Crystal; Symmetry; Theory; Result
Ba2YB18; P4/mmm; DFT-r2SCAN; "number of electrons in occupied 5p states per Ba atom 5.9; EF-referenced center of mass of the occupied Ba 5p partial DOS -12.94 eV; number of electrons in occupied 4d states per Y atom 1.5; EF-referenced center of mass of the occupied Y 4d partial DOS -4.27 eV; number of electrons in occupied 2p states per B atom 2.5; EF-referenced center of mass of the occupied B 2p partial DOS -5.20 eV"
CaLa2Pd4Ga2; C2/m; DFT-r2SCAN; "number of electrons in occupied 5d states per La atom 2.1; EF-referenced center of mass of the occupied La 5d partial DOS -2.28 eV; number of electrons in occupied 4f states per La atom 0.2; EF-referenced center of mass of the occupied La 4f partial DOS -2.14 eV; number of electrons in occupied 4d states per Pd atom 9.3; EF-referenced center of mass of the occupied Pd 4d partial DOS -3.35 eV"
C14H18Cl2N2O2Ti; Cc; r²SCAN+rVV10; "number of electrons in occupied 2p states per N atom 3.6; centre of gravity of the occupied N 2p states with respect to the top of the valence band -4.00 eV; number of electrons in occupied 1s states per H atom 0.7; centre of gravity of the occupied H 1s states with respect to the top of the valence band -5.08 eV; number of electrons in occupied 3d states per Ti atom 2.1; centre of gravity of the occupied Ti 3d states with respect to the top of the valence band -2.34 eV"
TiMo4Al; C2/m; DFT-r2SCAN; "number of electrons in occupied 3d states per Ti atom 2.8; EF-referenced center of mass of the occupied Ti 3d partial DOS -1.64 eV; number of electrons in occupied 4d states per Mo atom 5.3; EF-referenced center of mass of the occupied Mo 4d partial DOS -2.19 eV; number of electrons in occupied 3p states per Al atom 2.2; EF-referenced center of mass of the occupied Al 3p partial DOS -2.90 eV"
C17H22N2O2; P1; r²SCAN+rVV10; "number of electrons in occupied 2p states per C atom 2.8; centre of gravity of the occupied C 2p states with respect to the top of the valence band -4.72 eV; number of electrons in occupied 1s states per H atom 0.7; centre of gravity of the occupied H 1s states with respect to the top of the valence band -5.74 eV; number of electrons in occupied 2p states per O atom 4.8; centre of gravity of the occupied O 2p states with respect to the top of the valence band -2.77 eV"
Mg2Ir3PdSn4; P-4m2; DFT-r2SCAN; "number of electrons in occupied 5p states per Sn atom 2.8; EF-referenced center of mass of the occupied Sn 5p partial DOS -4.04 eV"
ScHf3C2Se2; P3m1; DFT-r2SCAN; "number of electrons in occupied 3d states per Sc atom 1.8; EF-referenced center of mass of the occupied Sc 3d partial DOS -2.78 eV; number of electrons in occupied 5d states per Hf atom 2.9; number of electrons in occupied 2p states per C atom 3.4; EF-referenced center of mass of the occupied C 2p partial DOS -3.39 eV; number of electrons in occupied 4p states per Se atom 4.6"
BaGe2Br6; C2/m; r²SCAN+rVV10; "number of electrons in occupied 5p states per Ba atom 6.0; centre of gravity of the occupied Ba 5p states with respect to the top of the valence band -12.48 eV; number of electrons in occupied 4s states per Ge atom 1.9; centre of gravity of the occupied Ge 4s states with respect to the top of the valence band -6.38 eV; number of electrons in occupied 4p states per Ge atom 1.7; number of electrons in occupied 4p states per Br atom 5.4"
ordered ScSe0.8S0.2; I4/m; DFT-r2SCAN; "number of electrons in occupied 3d states per Sc atom 2.0; EF-referenced center of mass of the occupied Sc 3d partial DOS -3.28 eV; number of electrons in occupied 4p states per Se atom 4.8; EF-referenced center of mass of the occupied Se 4p partial DOS -5.15 eV; number of electrons in occupied 3p states per S atom 4.7; EF-referenced center of mass of the occupied S 3p partial DOS -5.95 eV"
K3NbO(AsO4)2; Pnma; DFT-r2SCAN; "number of electrons in occupied 3p states per K atom 6.0; centre of gravity of the occupied K 3p states with respect to the top of the valence band -11.03 eV; number of electrons in occupied 4d states per Nb atom 2.6; centre of gravity of the occupied Nb 4d states with respect to the top of the valence band -3.48 eV; number of electrons in occupied 4s states per As atom 0.5; centre of gravity of the occupied As 4s states with respect to the top of the valence band -8.06 eV"
La5AuIn2; Pbam; DFT-r2SCAN; "number of electrons in occupied 5d states per La atom 2.2; EF-referenced center of mass of the occupied La 5d partial DOS -1.45 eV; number of electrons in occupied 4f states per La atom 0.1; EF-referenced center of mass of the occupied La 4f partial DOS -1.04 eV; number of electrons in occupied 5d states per Au atom 9.5; EF-referenced center of mass of the occupied Au 5d partial DOS -5.03 eV"
BaRh4Ge6; I-42m; DFT-r2SCAN; "number of electrons in occupied 5p states per Ba atom 5.9; EF-referenced center of mass of the occupied Ba 5p partial DOS -13.05 eV; number of electrons in occupied 4d states per Rh atom 8.4; EF-referenced center of mass of the occupied Rh 4d partial DOS -3.19 eV; number of electrons in occupied 4s states per Ge atom 1.5; EF-referenced center of mass of the occupied Ge 4s partial DOS -8.84 eV"
Ti3VSb2(PO4)6; R3; r²SCAN+U; "number of electrons in occupied 3d states per Ti atom 2.0; centre of gravity of the occupied Ti 3d states with respect to the top of the valence band -5.11 eV; number of electrons in occupied 3d states per V atom 3.4; centre of gravity of the occupied V 3d states with respect to the top of the valence band -0.78 eV; number of electrons in occupied 5s states per Sb atom 1.8; centre of gravity of the occupied Sb 5s states with respect to the top of the valence band -9.22 eV"
TiMn3Rh4; P4/mmm; DFT-r2SCAN; "number of electrons in occupied 3d states per Ti atom 2.7; EF-referenced center of mass of the occupied Ti 3d partial DOS -2.82 eV; number of electrons in occupied 3d states per Mn atom 5.5; EF-referenced center of mass of the occupied Mn 3d partial DOS -2.61 eV; number of electrons in occupied 4d states per Rh atom 8.4; EF-referenced center of mass of the occupied Rh 4d partial DOS -2.73 eV"
SrCaGe; P-62m; DFT-r2SCAN; "number of electrons in occupied 4s states per Ge atom 1.7; centre of gravity of the occupied Ge 4s states with respect to the top of the valence band -7.63 eV; number of electrons in occupied 4p states per Ge atom 4.4; centre of gravity of the occupied Ge 4p states with respect to the top of the valence band -1.37 eV"
Na3Ni2PtO6; C2/m; r²SCAN+U; "number of electrons in occupied 3d states per Ni atom 8.2; EF-referenced center of mass of the occupied Ni 3d partial DOS -2.91 eV; number of electrons in occupied 5d states per Pt atom 7.5; EF-referenced center of mass of the occupied Pt 5d partial DOS -4.12 eV; number of electrons in occupied 2p states per O atom 5.1; EF-referenced center of mass of the occupied O 2p partial DOS -3.23 eV"
La2CoIr3As4; P-4m2; DFT-r2SCAN; "number of electrons in occupied 5d states per La atom 2.3; EF-referenced center of mass of the occupied La 5d partial DOS -2.86 eV; number of electrons in occupied 4f states per La atom 0.2; EF-referenced center of mass of the occupied La 4f partial DOS -1.84 eV; number of electrons in occupied 3d states per Co atom 7.8; EF-referenced center of mass of the occupied Co 3d partial DOS -2.04 eV"
Ba8Au2Si; Cm; DFT-r2SCAN; "number of electrons in occupied 5p states per Ba atom 6.0; EF-referenced center of mass of the occupied Ba 5p partial DOS -14.54 eV; number of electrons in occupied 5d states per Au atom 9.8; EF-referenced center of mass of the occupied Au 5d partial DOS -4.58 eV; number of electrons in occupied 3p states per Si atom 4.3; EF-referenced center of mass of the occupied Si 3p partial DOS -1.22 eV"
CsHgNbCl6; P312; r²SCAN+rVV10; "number of electrons in occupied 5p states per Cs atom 6.0; centre of gravity of the occupied Cs 5p states with respect to the top of the valence band -7.65 eV; number of electrons in occupied 5d states per Hg atom 10; centre of gravity of the occupied Hg 5d states with respect to the top of the valence band -4.28 eV; number of electrons in occupied 4d states per Nb atom 3.5; number of electrons in occupied 3p states per Cl atom 5.4"
Pt2In14Ga3O8F15; R-3; DFT-r2SCAN; "number of electrons in occupied 5d states per Pt atom 8.9; centre of gravity of the occupied Pt 5d states with respect to the top of the valence band -2.41 eV; number of electrons in occupied 5s states per In atom 1.1; centre of gravity of the occupied In 5s states with respect to the top of the valence band -3.25 eV; number of electrons in occupied 5p states per In atom 0.9; centre of gravity of the occupied In 5p states with respect to the top of the valence band -3.10 eV"
KIn3O2F6; P-3m1; DFT-r2SCAN; "number of electrons in occupied 3p states per K atom 6.0; centre of gravity of the occupied K 3p states with respect to the top of the valence band -10.18 eV; number of electrons in occupied 5s states per In atom 0.5; centre of gravity of the occupied In 5s states with respect to the top of the valence band -4.46 eV; number of electrons in occupied 5p states per In atom 0.6; centre of gravity of the occupied In 5p states with respect to the top of the valence band -2.96 eV"
LaAuGa3; I4mm; DFT-r2SCAN; "number of electrons in occupied 4s states per Ga atom 1.1; EF-referenced center of mass of the occupied Ga 4s partial DOS -6.58 eV; number of electrons in occupied 4p states per Ga atom 2.1; EF-referenced center of mass of the occupied Ga 4p partial DOS -3.34 eV"
Ni3Cu2Al3; P-1; DFT-r2SCAN; "number of electrons in occupied 3d states per Ni atom 9.0; EF-referenced center of mass of the occupied Ni 3d partial DOS -1.99 eV; number of electrons in occupied 3d states per Cu atom 9.7; EF-referenced center of mass of the occupied Cu 3d partial DOS -3.76 eV; number of electrons in occupied 3p states per Al atom 2.5; EF-referenced center of mass of the occupied Al 3p partial DOS -4.35 eV"
RaH2SiP4O14; P-1; DFT-r2SCAN; "number of electrons in occupied 1s states per H atom 0.4; centre of gravity of the occupied H 1s states with respect to the top of the valence band -7.53 eV; number of electrons in occupied 3p states per Si atom 1.0; centre of gravity of the occupied Si 3p states with respect to the top of the valence band -6.92 eV; number of electrons in occupied 3p states per P atom 1.1; centre of gravity of the occupied P 3p states with respect to the top of the valence band -5.46 eV"